DFT results

Within r2SCAN, tetragonal triiron boride (I-4) is found to have a compressive thermal stress along a per unit temperature rise in a fixed cell at room temperature of 5.7 MPa/K, a compressive thermal stress along b per unit temperature rise in a fixed cell at room temperature of 5.7 MPa/K and a temperature derivative of thermal pressure in the c direction at room temperature of 5.8 MPa/K.
MgCdTe2 (R3m) was studied in r²SCAN+rVV10, where its compressive thermal stress along a per unit temperature rise in a fixed cell at room temperature equals 0.59 MPa/K, its compressive thermal stress along b per unit temperature rise in a fixed cell at room temperature equals 0.59 MPa/K and its temperature derivative of thermal pressure in the c direction at room temperature equals 0.56 MPa/K.
LaMn2Ge2 (I4/mmm) was studied in r2SCAN, where its compressive thermal stress along a per unit temperature rise in a fixed cell at room temperature equals 2.8 MPa/K, its compressive thermal stress along b per unit temperature rise in a fixed cell at room temperature equals 2.8 MPa/K and its temperature derivative of thermal pressure in the c direction at room temperature equals 3.2 MPa/K.
Within r2SCAN, cristobalite-type boron arsenate (I-4) is found to have a compressive thermal stress along a per unit temperature rise in a fixed cell at room temperature of 0.85 MPa/K, a compressive thermal stress along b per unit temperature rise in a fixed cell at room temperature of 0.85 MPa/K and a temperature derivative of thermal pressure in the c direction at room temperature of 0.74 MPa/K.